Computed values

Compound; Theory; Segregation energy with respect to a bulk site [eV]; ΔΦBn [eV]
Ga for Si in the film (site 1, with 4 Ti and 3 Si as neighbours) at a contact of amorphous Ti0.50Si0.50 on Si, sample 3; r2SCAN (our DFT code, on VASP's structure); -0.8; 0.021
Si-site B at the junction of amorphous Hf₀.₅₀Si₀.₅₀ with Si (sample no. 4, layer 1, site no. 2, local environment: 1 Hf, 3 Si); HSE06+SOC; -0.65; 0.102